Relaxed structures from a DFT study of these cases:
- solid Fe(C14H8F6) (C14H8F6 has SMILES FC1(F)C(F)(F)C(F)([c-]2cccc2)C1(F)[c-]1cccc1); molecular crystal
- gaseous Fe(C14H8F6) (C14H8F6 has SMILES FC1(F)C(F)(F)C(F)([c-]2cccc2)C1(F)[c-]1cccc1)

They can include metastable forms, forms that only their symmetry keeps from distorting, and reference structures, such as a clean host or a free molecule. Many lattices were held, and may come from another functional.

The crystal (Fe(C14H8F6)), relaxed in rev-vdW-DF2 with the lattice free:
{"group": "P2_1/c", "cell": {"a": 7.323, "b": 15.553, "c": 12.164, "beta": 125.48}, "sites": [["C", "4e", 0.0524, 0.1091, 0.9481], ["C", "4e", 0.1003, 0.1854, 0.8829], ["C", "4e", 0.1532, 0.194, 0.554], ["C", "4e", 0.1607, 0.6839, 0.7431], ["C", "4e", 0.178, 0.2287, 0.4531], ["C", "4e", 0.1837, 0.1029, 0.5585], ["C", "4e", 0.1978, 0.6049, 0.6777], ["C", "4e", 0.2293, 0.1578, 0.3981], ["C", "4e", 0.2319, 0.0805, 0.4636], ["C", "4e", 0.2742, 0.661, 0.3339], ["C", "4e", 0.2798, 0.7328, 0.2605], ["C", "4e", 0.343, 0.5857, 0.2989], ["C", "4e", 0.3561, 0.7011, 0.1818], ["C", "4e", 0.3919, 0.6103, 0.205], ["F", "4e", 0.0767, 0.1263, 0.0661], ["F", "4e", 0.1702, 0.0364, 0.9659], ["F", "4e", 0.192, 0.6598, 0.8636], ["F", "4e", 0.2393, 0.1566, 0.8465], ["F", "4e", 0.2438, 0.5312, 0.75], ["F", "4e", 0.3522, 0.6137, 0.6497], ["Fe", "4e", 0.0694, 0.6446, 0.1322], ["H", "4e", 0.1099, 0.2292, 0.6128], ["H", "4e", 0.1685, 0.0584, 0.6219], ["H", "4e", 0.2215, 0.6633, 0.401], ["H", "4e", 0.2547, 0.1624, 0.3186], ["H", "4e", 0.2617, 0.016, 0.4427], ["H", "4e", 0.3561, 0.5213, 0.338], ["H", "4e", 0.3759, 0.7382, 0.1136], ["H", "4e", 0.447, 0.5677, 0.1588]]}

A free molecule (14 C, 6 F, 1 Fe and 8 H atoms), relaxed in rev-vdW-DF2:
29
pbc="F F F"
H -1.518 -0.786 -3.363
H -3.099 -1.536 -1.291
H -1.644 2.742 -1.972
H -2.92 1.984 0.301
H 1.049 -0.719 -2.48
H -1.533 -1.939 0.868
H 0.974 2.066 -1.727
H -1.101 0.86 1.956
F 2.097 -2.293 2.401
F 0.071 -1.417 2.478
F 1.267 0.928 3.08
F 3.226 0.14 2.419
F 2.519 -1.695 -0.112
F 2.726 0.992 -0.017
C 1.325 -1.283 1.936
C 1.894 0.162 2.142
C 1.363 -1.078 0.373
C 1.616 0.484 0.636
C -1.184 -1.028 -2.357
C -2.017 -1.427 -1.265
C -1.188 2.262 -1.109
C -1.861 1.863 0.089
C 0.173 -1.001 -1.899
C -1.188 -1.654 -0.121
C 0.197 1.92 -0.982
C -0.896 1.278 0.975
C 0.177 -1.37 -0.502
C 0.383 1.298 0.306
Fe -0.909 0.248 -0.763
